Calculated properties

| Formula | Space group | Case | experimental value | Functional | Remark | Bulk modulus B_0 [GPa] |
|---|---|---|---|---|---|---|
| aluminum niobate (AlNbO4) | Cmcm | same cell size and shape as AlVO4 | - | DFT (PBEsol) | - | 117 |
| Mg3CdN2O | P4/mmm | - | - | HSE06 hybrid DFT | - | 125 |
| CuCo3Mo3 | R3m | - | - | EAM (force field) | - | 129 |
| ZnFe3Hf4 | P4/mmm | - | - | DFT (PBEsol) | - | 166 |
| SnTiScN | P-3m1 | - | - | PET-MAD-S 1.6 (machine-learned potential) | - | 119 |
| Mn2PtCu8 | C2/m | - | - | PET-OMat-S (machine-learned potential) | not the ground state | 135 |
| lithium hexafluorohafnate (Li2HfF6) | P-31m | - | - | WC | - | 62 |
| YGaH6 | Fm-3m | - | - | SevenNet-0 (machine-learned potential) | - | 28 |
| Ga2AlP3 | C222 | - | - | PET-OMat-S (machine-learned potential) | - | 77 |
| Heusler SnFe2Ti | Fm-3m | - | - | DFT (PBEsol) | - | 208 |
| PbNi2Br6 | P-31m | - | - | rVV10 | - | 24 |
| MnCu2Ga | P4/mmm | - | - | r2SCAN meta-GGA | not the ground state | 118 |
| Ni3W4 | P6/mmm | - | - | r2SCAN meta-GGA | - | 297 |
| zinc metastannate (ZnSnO3) | R32 | same cell size and shape as ZnPbO3 | - | SevenNet-l3i5 (machine-learned potential) | - | 93 |
| PdTiSc2 | P4/mmm | same cell size and shape as Sc2ZrPd | - | DFT (PBEsol) | - | 71 |
| IrNbSi | F-43m | - | - | r2SCAN meta-GGA | - | 217 |
| NbNi2 | Immm | - | - | SOGGA | - | 224 |
| Ti4CoGa3 | P4/mmm | - | - | PET-OMat-S (machine-learned potential) | - | 120 |
| PbCu2SrSb2 | P-3m1 | - | - | PET-MAD-S 1.6 (machine-learned potential) | - | 51 |
| HfKRbCl6 | I-4 | - | - | PET-OMAD-S+D3(BJ) (machine-learned potential) | - | 19 |
| C6H28N6S6Si2 | P-1 | - | - | DFT (PBEsol) | - | 17 |
| PbTiO3 | P21/m | - | PbTiO3 (tetragonal perovskite, P4mm): bulk modulus = 82.4 GPa (298 K, Birch-Murnaghan fit with K0' fixed at 4, high-pressure X-ray diffraction) | PET-MAD-S 1.6+D3(BJ) (machine-learned potential) | - | 49 |
| PbPdS | Pca21 | same cell size and shape as PdSnS | - | PET-OMat-S (machine-learned potential) | - | 112 |
| Al2In4P3As3 | P3m1 | - | - | r2SCAN meta-GGA | - | 68 |
| PtTiSr2O6 | P4/mbm | - | - | MACE-MPA-0 (machine-learned potential) | - | 159 |
| PbCo2V | Fm-3m | - | - | r2SCAN meta-GGA | - | 172 |
| PbGe2SSe2 | P3m1 | - | - | PET-MAD-S 1.6 (machine-learned potential) | - | 36 |
| Cu4Ir3Ta3 | P3m1 | - | - | MACE-MPA-0 (machine-learned potential) | - | 182 |
| AlCoSr2 | R3m | - | - | r2SCAN meta-GGA | - | 25 |
| SrGeSe2 | Pmc21 | - | - | PET-OMat-S (machine-learned potential) | - | 34 |
| SnGaLaCa | Amm2 | - | - | HSE06 hybrid DFT | - | 50 |
| Ti3TaC3 | Cmcm | - | - | MACE-MPA-0 (machine-learned potential) | - | 254 |